H penetration into Mo(111), 1.9 × 10¹⁴ H atoms/cm², migration from the most favorable site no deeper than 2.15 Å to the most favorable one 2.15–4.3 Å deep
functional: rev-vdW-DF2
remark: this method missed its lab check
overall barrier (without zero-point energy): 0.24 eV
zero-point correction to the barrier: -0.03 eV
rate prefactor (300 °C): 1.1e+13 s⁻¹